First-principles data

Within GGA-PBEsol, Ga3AlAs4 (space group Amm2) is found to have a maximum zone-centre phonon frequency ω<sub>max</sub> of the modelled cell of 361.7 cm^-1.

Within r2SCAN+D3(BJ), NaLi<sub>2</sub>BrI<sub>2</sub> (space group I4/mmm, #139) (under 3 GPa) is found to have a cell volume per atom of 23.6 Å³ per atom.

cobalt monosilicide (CoSi) (space group Pnma, #62) was studied in GGA-PBEsol, where its density of states within about 0.2 eV of the Fermi energy equals 0.593 states/eV per atom.

Nb<sub>4</sub>CP<sub>2</sub>N (space group P-3m1, #164) was studied in PET-OMat-S (machine-learned potential), where its elastic tensor component C<sub>44</sub> equals 149.2 GPa, its isotropic Poisson ratio (VRH) equals 0.303, its longitudinal sound velocity v<sub>l</sub> (polycrystalline) equals 6.853 km/s, its shear sound speed (polycrystalline) equals 3.643 km/s and its elastic Debye temperature θ<sub>D</sub> equals 505.8 K.